Calculated properties

Compound  Space group  System  Method  Result
Ge3Si7C2  Cm, no. 8  sulfur atom occupying a carbon lattice site (S_C) (next to 2 Ge and 2 Si), substituted fraction x = 1/6  r2SCAN meta-GGA  a-axis length 12.08 Å; cell parameter along the b axis 3.763 Å; cell length c 10.21 Å; doped-site bond distance d_avg, averaged over the 4 nearest neighbours 2.384 Å; relative change in volume per atom 2.967 %
AuCu I  -  beryllium atom occupying a copper lattice site (Be_Cu), substituted fraction x = 1/16  r2SCAN meta-GGA  a-axis length 2.919 Å; cell length c 3.385 Å; doped-site bond distance d_avg, averaged over the 12 nearest neighbours 2.725 Å; relative change in volume per atom -0.676 %
Ba2SrInO  P4/mmm, no. 123  zirconium atom occupying a barium lattice site (Zr_Ba), substituted fraction x = 1/12  r2SCAN meta-GGA  a-axis length 5.480 Å; cell length c 5.144 Å; doped-site bond distance d_avg, averaged over the 2 nearest neighbours 2.090 Å; relative change in volume per atom -2.524 %
Y2IrSi2  P4/mbm  -  r2SCAN meta-GGA  a-axis length 6.497 Å; cell length c 4.477 Å; density 7.490 g/cm3; average nearest-neighbour interatomic distance 2.626 Å; shortest interatomic distance 2.455 Å
PbHg3Te4  P-43m, no. 215  indium atom occupying a lead lattice site (In_Pb), substituted fraction x = 1/4  r2SCAN meta-GGA  a-axis length 6.731 Å; doped-site bond distance d_avg, averaged over the 4 nearest neighbours 2.837 Å; relative change in volume per atom -1.351 %
beta-trisilicon tetranitride  P6_3/m, no. 176  lead atom occupying a silicon lattice site (Pb_Si), 16.7% Pb doping  HSE06 hybrid DFT  a-axis length 7.774 Å; cell length c 2.993 Å; doped-site bond distance d_avg, averaged over the 4 nearest neighbours 2.053 Å; relative change in volume per atom 9.602 %
Cu2MnGaSe4  I-42m, no. 121  -  DFT (PBEsol)  a-axis length 5.569 Å; cell length c 10.98 Å
Mg2Pb3S5  C2/m, no. 12  gallium atom occupying a lead lattice site (Ga_Pb) (site 1 of 2), substituted fraction x = 1/12  r2SCAN meta-GGA  a-axis length 6.845 Å; cell parameter along the b axis 3.956 Å; cell length c 16.91 Å; doped-site bond distance d_avg, averaged over the 6 nearest neighbours 2.909 Å; relative change in volume per atom -1.087 %
RbTl2InBr4  P2/m  Hg substituting for Tl (site 1 of 2), 1 in 8  r2SCAN meta-GGA  a-axis length 8.151 Å; cell parameter along the b axis 4.870 Å; cell length c 8.157 Å; doped-site bond distance d_avg, averaged over the 6 nearest neighbours 3.817 Å; relative change in volume per atom -0.447 %
ZrAg2Sn  Fm-3m, no. 225  -  r2SCAN meta-GGA  a-axis length 6.808 Å; density 8.959 g/cm3; average nearest-neighbour interatomic distance 2.948 Å; average distance d_avg from Ag to the 8 nearest atoms 2.948 Å
Ba2Au  P-3m1, no. 164  cadmium atom occupying a gold lattice site (Cd_Au), substituted fraction x = 1/9  r2SCAN meta-GGA  a-axis length 4.800 Å; cell length c 7.717 Å; doped-site bond distance d_avg, averaged over the 6 nearest neighbours 3.421 Å; relative change in volume per atom 1.673 %
wurtzite GaN  P63mc  Pt substituting for Ga, 1 in 18  r2SCAN meta-GGA  a-axis length 3.197 Å; cell length c 5.217 Å; doped-site bond distance d_avg, averaged over the 4 nearest neighbours 2.110 Å; relative change in volume per atom 1.528 %